Computed values

At the RPBE//r²SCAN+rVV10 level, the reaction C2H5* → H* + C2H4(g) (β-hydride elimination; the group's β H atom goes to a surface Sb atom that is three or more bonds from its site) at two bonded surface atoms (In-C2H5 and bare Sb) on otherwise adsorbate-free InSb(110) surface (1.80 nm² cell) (remark: not checked against measurements) shows an activation barrier (largest rise from a minimum to a saddle) of 1.79 eV, a reverse barrier (from the adsorbed products) of 0.27 eV and an overall barrier (largest rise from any state to a later one, desorption included) of 1.79 eV.

At the harmonic transition-state theory on rev-vdW-DF2 level, the elementary step Ru(acac)2(CO)2(ads) → Ru(acac)(CO)2(ads) + acac(ads) on Si-precovered Ru(0001) (12.6 Si/nm²) (1.59 nm² cell, acac: acetylacetonate) (remark: this method missed its lab check on clean surfaces' barriers; the surface itself rearranges; an adsorbed state may be short-lived; the layer has a lower arrangement that the search missed; the search may have missed a lower arrangement of the layer; the path may rise further; only an estimate, as no saddle converged; may be too fast, as any rise to the separated fragments isn't counted) shows a log10 of the forward rate constant in s⁻¹ (200 °C) of 3.8, a log10 of the forward rate constant in s⁻¹ (300 °C) of 5.3 and a log10 of the forward rate constant in s⁻¹ (400 °C) of 6.3.

According to PBEsol, cubic (zinc blende) GaN with 18.8 cation% substitutional Ca and compensating N vacancies (6.25% of N sites) (stress-free, one quasi-random Ga39Ca9N45 cell) (remark: not checked against measurements) has an energy relative to the wurtzite phase of 74.2 meV per formula unit.

According to DD-r²SCAN, a tungsten dopant on a hafnium site (W_{Hf}) in o-hafnium oxide (Pca21) (net spin 0 μB at charge -4 and 1 μB at charge -5) (remark: one charge is never the lowest (negative U); an unsure charge correction; such values missed their lab check) has a vertical photoionization energy (electron release from charge -5) of 1.70 eV and a vertical emission energy if radiative (hole capture at charge -5) of 5.18 eV.

According to r²SCAN, the recoil ejection of MoCl2 from the surface of initially bare Mo(110), then modified (added Cl: 7.2 per nm²) (kick along the outward normal to the group MoCl2 as a whole with ligands that it shared with its neighbours, which has 10 Mo-Mo and 4 Cl-Mo bonds to the surface and whose Mo lies 1.90 Å below the highest atom, 0.84 nm² cell at 0 K) has a mean length of its Mo-Mo bonds to the surface (before the kick) of 2.90 Å, a mean length of its Cl-Mo bonds to the surface (before the kick) of 2.52 Å, a mean Mo-Cl bond length within the group (before the kick) of 2.67 Å, a total Bader charge of the group (before the kick) of -0.92 e, a Bader charge of the kicked Mo (before the kick) of 0.24 e and a mean Bader charge of the Mo bonded to it (before the kick) of 0.16 e.

At the r²SCAN+rVV10 level, initially clean GaAs(110) after adsorption of 3.0 H atoms per nm² (1.35 nm² cell) shows a mean Bader charge before the modification (surface Ga bonded to 1 H of the added atoms) of 0.68 e, a mean Bader charge after the modification (surface Ga bonded to 1 H of the added atoms) of 0.88 e, a mean length of the intact back bonds to As before the modification (surface Ga bonded to 1 H of the added atoms) of 2.416 Å and a mean length of the intact back bonds to As after the modification (surface Ga bonded to 1 H of the added atoms) of 2.467 Å.

At the HSE06 level, C replacing Hf near the interface of an amorphous HfO2 layer on amorphous InGaZn4O7 (1.2 Å into the amorphous HfO2 from interface 1, at a site bonded to 5 O) (remark: one site in one model; includes a wider rearrangement of the stack; involves a charge at which the stack's own anions bond to each other; this method missed its lab check; includes rebonding) shows a mass-weighted displacement ΔQ between the charge states (+2/0) of 18.7 amu^½ Å.

According to r²SCAN+rVV10, the reaction O-H* + O-La(OH)2* → (O)2La(OH)* + H2O (condensation; following O-H* + LaCp3 → O-La(C5H5)2* + CpH and then O-La(C5H5)2* + H2O → O-La(C5H5)(OH)* + CpH and then O-La(C5H5)(OH)* + H2O → O-La(OH)2* + CpH; the grafted La is bonded to one O and two OH of the surface) on α-Al2O3(0001) hydroxylated to 15.3 bridging OH/nm² (1.37 nm² cell) has a zero-point correction to the activation barrier of -0.06 eV and a zero-point correction to the reaction energy (to the separated products) of -0.06 eV.

According to PBEsol, boron and lutetium co-doped AlN, rocksalt phase, at 16.7% and 16.7% of the cation sites, respectively (stress-free, one quasi-random Al32B8Lu8N48 cell) (remark: not checked against measurements) has a lattice constant a of 4.220 Å.

According to r²SCAN+rVV10, a shorted metal/Al0.67Sc0.33N/metal structure ((0001)-oriented wurtzite film, Ru(0001) electrodes) (8 cation planes thick, ordered alloy with zigzag chains of the rarer cation, hcp Ru strained to fit the film, abrupt single-domain model, with 2/3 N added for each outermost cation at its top interface, polarized toward the top interface, planes counted from the interface that the polarization points away from) (remark: not checked against measurements) has a mean cation Bader charge in cation plane 7 of 2.23 e and a mean cation Bader charge in cation plane 8 of 2.22 e.

According to RPBE + harmonic transition-state theory, interstitial fluorine diffusion in cobalt (Co) (P63/mmc) (ferromagnetic, under 1 bar each of HF and H2, as if the solution stayed dilute and no compound formed) (remark: not checked against measurements) has a log10 of the permeability in atoms/(m s) (100 °C) of -45.9, a log10 of the permeability in atoms/(m s) (400 °C) of -17.5 and a log10 of the permeability in atoms/(m s) (800 °C) of -4.2.

According to optB88-vdW on rev-vdW-DF2 geometries, an ordered monolayer of the aminosilane C10H17NSi (O-H* + R-SiMe2(NMe2) → O-SiMe2R* + HNMe2, R = phenyl) on Si(111), with one OH on each top Si atom (remark: not checked against measurements; a small difference, which magnifies errors; at one density or more, includes a rearrangement of the surface) has a reaction energy per added molecule (on going from 2.61 to 3.13 per nm², negative if favourable) of 0.5 eV.

According to LAK on r²SCAN geometries, a Ga atom (bonded to 4 O; 3.40 Å from the defect) at an O vacancy holding one H (charge -1; as H on metal; the missing O was bonded to 1 In and 2 Ga; nearest metals Ga at 1.4 Å, Ga at 1.6 Å, In at 2.4 Å, Ga at 2.8 Å and Ga at 3.4 Å) in amorphous indium-gallium oxide (1:5 In:Ga) (remark: such values missed their lab check; a learned potential made the glass; metals trap two of the electrons, and in HSE06 such forms are almost never as stable as charge +1) has a quadrupole coupling C_Q of ⁷¹Ga of 10.5 MHz.

According to DD-PBE0, a substitutional fluorine impurity (F_O) in amorphous In-Ga-Zn-O of composition In:Ga:Zn = 1:3:6 (at an O site originally bonded to Ga at 1.85 Å, Zn at 1.96 Å, Zn at 2.05 Å, In at 2.63 Å) (remark: a learned potential made the glass; not checked against measurements; one site in one model) has a Fermi level, counted upwards from the conduction band minimum, at which the ion takes two electrons and parts into a neutral O vacancy and a distant ion (charge +1) of -0.06 eV.

According to PBEsol on rescaled r²SCAN geometries, the sulfur interstitial (S_{i}) in tantalum disilicide (TaSi2) (P6222) (most stable site, S taken from S2 gas) (remark: not checked against measurements) has a solution energy (without zero-point energy) of 4.11 eV and a solution energy (with zero-point energy from r2SCAN) of 4.14 eV.

At the PBEsol on r²SCAN+rVV10 geometries level, an unsupported 8-cation-layer (101) slab cleaved from ferroelectric o-Hf0.5Zr0.5O2 (Pca21) (polar axis c, Hf and Zr in alternate planes, with 1 × (O replaced by 2 F) on each face per 37 Å² cell) (remark: not checked against measurements; includes the effect of the field from its faces' net charge; the bare film is only metastable; it may have no barrier to the lower form; only metastable) shows an energy change from the bare film (per O replaced by 2 F, taking up HF and giving off H2O, negative if favorable) of -3.031 eV.